{"formula": "Co(CO)3 + HBr → CoHBr(CO)3 (gas phase, oxidative addition)", "xc": "PW6B95-D3(BJ)//ωB97X-D3(BJ)", "remark": "the same calculation in ωB97M-V missed its lab check on transition metals' reaction enthalpies; the path may end in a higher isomer of the product", "enthalpy change from reactants to products at 298 K [kJ mol⁻¹]": -78.9}
{"formula": "H interstitial in 1:1:1 (In:Ga:Mg) amorphous In-Ga-Mg oxide", "xc": "r2SCAN", "remark": "a learned potential made the glass; not checked against measurements; the RPA puts such levels lower in energy", "site-to-site spread (1σ) in the (+1/-1) defect level with only the hydride included in charge state -1 [eV]": 0.16}